DFT results

Q: What does vdW-DF-C09 give for a neutral Ir-on-Cu antisite in Ir2CuZn5 in I4/mmm (32-atom cell)?
A: The average DOS within approximately ±0.4 eV of the Fermi level is 0.337 states/eV per atom.

Task: estimate the r2SCAN+SOC result for gallium incorporated on the aluminum sublattice (GaAl) in AlBaMgPd in #160 (1 out of 8).
Answer: average DOS within approximately ±0.4 eV of the Fermi level 0.673 states/eV per atom

Q: What does r2SCAN+SOC give for AuIrRhZn3Zr3 in #143?
A: The average DOS within approximately ±0.4 eV of the Fermi level is 0.567 states/eV per atom.

Task: estimate the SOGGA result for AgGaPt2 in #123.
Answer: average DOS within approximately ±0.4 eV of the Fermi level 0.261 states/eV per atom

Task: estimate the HSE06 result for Ca6Ag5PdAl9 in P1 (far pair).
Answer: average DOS within approximately ±0.4 eV of the Fermi level 0.369 states/eV per atom

Q: What does rMS-RPBEl give for a neutral copper interstitial defect (Cu(i)) in Mo3S3Se5Ta in #156 (36-atom simulation cell)?
A: The average DOS within approximately ±0.4 eV of the Fermi level is 0.209 states/eV per atom.

Q: What does vdW-DF2 give for a neutral palladium-on-tin antisite defect (PdSn) in CuNiPd4Sn2 in #47 (32-atom simulation cell) (remark: doubtful: the average over energy may be far from the value at the Fermi level itself, and can even change the other way)?
A: The average DOS within approximately ±0.4 eV of the Fermi level is 0.465 states/eV per atom.

Task: estimate the r2SCAN-L result for Al4AuGa2La in #123.
Answer: average DOS within approximately ±0.4 eV of the Fermi level 0.246 states/eV per atom

Task: estimate the HISS result for a neutral La vacancy (site 4 of 5) in MgLa12In3 in P4/mmm (32-atom cell).
Answer: average DOS within approximately ±0.4 eV of the Fermi level 1.021 states/eV per atom

Task: estimate the SOGGA11 result for AuCoSn6 in #148.
Answer: average DOS within approximately ±0.4 eV of the Fermi level 0.537 states/eV per atom

Q: What does PBEsol give for cadmium incorporated on the aluminum sublattice (CdAl) (site 2 of 2) in Al3NbPt12 in #123 (1 out of 6)?
A: The average DOS within approximately ±0.4 eV of the Fermi level is 0.497 states/eV per atom.

Q: What does PBEsol give for Hf2MoPd in #123?
A: The average DOS within approximately ±0.4 eV of the Fermi level is 0.671 states/eV per atom.

Task: estimate the r2SCAN result for Pt substituting for Fe (next to 8 Fe) in Fe3Ge in Fm-3m (16.7% Pt).
Answer: average DOS within approximately ±0.4 eV of the Fermi level 0.604 states/eV per atom, spin polarization near EF -43.22 %, total spin moment per cell 13.68 μB and largest atomic spin magnetic moment 2.844 μB

Task: estimate the HSEsol result for a neutral H interstitial in HfZrMoZn in F-43m (32-atom cell).
Answer: average DOS within approximately ±0.4 eV of the Fermi level 0.598 states/eV per atom

Q: What does r2SCAN give for a neutral Se interstitial in LaSnSe in I4/mmm (30-atom cell)?
A: The average DOS within approximately ±0.4 eV of the Fermi level is 0.250 states/eV per atom.

Task: estimate the HSE06 result for Mn4RhTa in #216 (remark: doubtful: the average over energy may be far from the value at the Fermi level itself, and can even change the other way).
Answer: average DOS within approximately ±0.4 eV of the Fermi level 0.715 states/eV per atom

Q: What does HISS give for tungsten incorporated on the molybdenum sublattice (WMo) (site 2 of 2) in Mo3S8Zr in #187 (1 out of 9)?
A: The average DOS within approximately ±0.4 eV of the Fermi level is 0.089 states/eV per atom.

Q: What does HSE06 give for palladium incorporated on the gold sublattice (PdAu) (5-fold site) in Au3BiGa4Sr2 in #21 (1 out of 9)?
A: The average DOS within approximately ±0.4 eV of the Fermi level is 0.339 states/eV per atom.

Task: estimate the LDA result for gallium incorporated on the gold sublattice (GaAu) (next to 2 Au and 10 Cu) in Au3Cu13 in #38 (1 out of 6).
Answer: average DOS within approximately ±0.4 eV of the Fermi level 0.278 states/eV per atom

Q: What does r2SCAN+D3(BJ)+SOC give for Bi substituting for Zr in Y5Zr3N8 in R-3m (1 in 6)?
A: The average DOS within approximately ±0.4 eV of the Fermi level is 0.182 states/eV per atom.

Task: estimate the vdW-DF-cx result for platinum incorporated on the palladium sublattice (PtPd) (next to 3 La and 6 Zn) in La3Pd4Zn4 in #12 (1 out of 12).
Answer: average DOS within approximately ±0.4 eV of the Fermi level 0.548 states/eV per atom

Task: estimate the r2SCAN+rVV10 result for AlNTi2 MAX phase.
Answer: average DOS within approximately ±0.4 eV of the Fermi level 0.423 states/eV per atom

Task: estimate the r2SCAN result for a neutral B interstitial in CaRh6Ge3Sb in P-6m2 (33-atom cell).
Answer: average DOS within approximately ±0.4 eV of the Fermi level 0.370 states/eV per atom

Task: estimate the LDA result for a neutral molybdenum vacancy defect (VMo) (site 2 of 3) in Al10CuMo4Ni in #47 (32-atom simulation cell).
Answer: average DOS within approximately ±0.4 eV of the Fermi level 0.416 states/eV per atom